r2SCAN predicts that CrSbSe in P213 has a volume of 21.9 Å³/atom.

HSE06 gives the (110) surface of FePt8 in I4/mmm (11.7 Å film) a net moment of 0.79 μB/atom.

optB88-vdW gives a neutral Sn vacancy (8-fold site) in monoclinic Ag-Au-Cu-Sn compound AgAu3Cu2Sn2 in Pm (32-atom supercell, elemental reference states) (remark: doubtful: it includes the strain energy of another functional's geometry) a defect formation energy of 0.14 eV.

PBEsol+SOC predicts that hexagonal Gd-Pd-Ga compound GdPd2Ga3 in P6/mmm has a density of states within about 0.4 eV of the Fermi level of 0.524 states/eV per atom, a largest spin moment on one atom of 6.753 μB and a largest orbital moment on one atom, in size of 0.056 μB.

BEEF-vdW predicts that Ca4Cu3AgCo2O4S4 in C222 (remark: doubtful: it includes the strain energy of another functional's geometry) has an energy of mixing from Ca2Cu2CoO2S2 and Ca2Ag2CoO2S2 in the I4/mmm structure of 16.92 meV/atom.

LDA gives the (100) surface of CaZrP in P4/nmm (6.2 Å film) a density of states within about 0.2 eV of the Fermi level of 1.004 states/eV per atom.

r2SCAN gives neutral Rh on the Hf site in cubic Hf-Rh-Zn compound HfRh2Zn in Fm-3m (simulation box of 32 atoms) a mean outward shift of the defect site's first shell of neighbours of -0.027 Å and a largest shift of a host atom of 0.041 Å.

LDA gives a monoclinic rubidium cadmium zinc sulfide Rb2CdZn2S4(010) slab in C2/m (3.9 Å slab) (remark: doubtful: it includes the strain energy of another functional's geometry) a surface energy of 0.50 J/m2.

PET-OMAD-S (machine-learned potential) predicts that a neutral P vacancy in hexagonal strontium copper phosphide SrCuP in P-6m2 (24-atom supercell, elemental reference states) has a defect formation energy of 3.55 eV.

HSE06 gives the (010) surface of SnGe4Si in Cm (4.1 Å film, hydrogen-capped) an electron affinity of 2.71 eV.

EAM (force field) predicts that a hexagonal Mo-Pd compound MoPd5(10-10) slab in P-62m (16.5 Å slab) has a surface energy of 1.61 J/m2.

PBEsol gives Sc2ZrNiAu2Al3 in Amm2 an energy of formation of -0.75 eV/atom.